formula & space group & case & method & remark & result & experimental value \\
\hline
orthorhombic CaFeOTe & Cmcm, orthorhombic & - & GAM & - & highest spin magnetic moment among all atomic sites 3.374 Bohr magnetons & - \\
orthorhombic SrV$_2$O$_5$ & Pmmn, orthorhombic & - & HSE06 & doubtful & hole eff. mass (directional harmonic avg.) 6.054 m₀ & - \\
trigonal NiCuAl$_4$ & P3m1, trigonal & - & PBEsol+SOC & - & DOS within ~0.2 eV of E$_F$ 0.345 states/eV per atom & - \\
trigonal ZnMg$_5$Se$_4$Te$_2$ & P3m1, trigonal & - & PBEsol & - & theoretical density 3.787 g/cc; ⟨d$_{NN}$⟩ 2.587 angstrom; a 4.274 angstrom; c-axis length 21.01 angstrom; average Zn-site bond length (4 nearest neighbors) 2.577 angstrom & - \\
monoclinic CrAuTe$_4$ & P2/m, monoclinic & - & PBEsol & - & formation energy from the elements -0.12 eV per atom & - \\
cubic Fe$_3$Mo & Pm$\bar{3}$n, cubic & lattice parameters set to CrFe$_3$ values & r²SCAN & doubtful & DOS within ~0.2 eV of E$_F$ 0.263 states/eV per atom; degree of spin polarisation around E$_F$ -57.50 %; G$_{Hill}$ 102.1 GPa; Hill-averaged Young's modulus 268.7 GPa; elastic constant C$_{11}$ 499.3 GPa; elastic constant C$_{12}$ 115.0 GPa & - \\
monoclinic PtCoSn & C2/m, monoclinic & - & PBEsol & - & longitudinal sound speed in the polycrystalline material 4.377 km/s; polycrystalline shear wave velocity 2.112 km/s; Debye temperature derived from elastic moduli 285.9 K & - \\
tetragonal SrZrO$_3$ & I4/mcm, tetragonal & - & LDA & - & CBM effective mass 0.69 m₀ & - \\
orthorhombic Sc$_2$O$_3$ & Pbca, orthorhombic & biaxial ε$_∥$ = +3.6%, (100) plane & HSE06 & - & calculated E$_g$ 5.61 eV & unstrained Sc2O3 (cubic, Ia-3): band gap = 6.0 eV \\
orthorhombic Sc$_6$Zn$_4$CdSi & Cmmm, orthorhombic & - & vdW-DF-cx & - & DOS within ~0.4 eV of E$_F$ 0.736 states/eV per atom & - \\
D019 Fe$_3$Ge & P6$_3$/mmc, hexagonal & - & r2SCAN-L & - & total magnetic moment per atom 1.64 Bohr magnetons per atom & saturation moment per atom = 1.65 μB (ε (hexagonal)) \\
orthorhombic Co$_3$Fe & Pmmn, orthorhombic & - & PBEsol & - & formation energy from the elements 0.05 eV per atom & - \\